Computed values

| Compound | Symmetry | Method | Result |
|---|---|---|---|
| Y3C4 | P4/mnc | r2SCAN | root mean square atomic displacement (Y, ∥ c, 298 K) 0.070 angstrom; square root of the mean-square displacement (MSD) of Y along an axis normal to c at 298 K 0.066 angstrom; root mean square atomic displacement (C, ∥ c, 298 K) 0.096 angstrom; square root of the mean-square displacement (MSD) of C along an axis normal to c at 298 K 0.080 angstrom |
| Lu₂Zr₂O₇ | C2/m | r2SCAN | highest longitudinal-optic (LO) polar mode frequency 936 cm^-1 |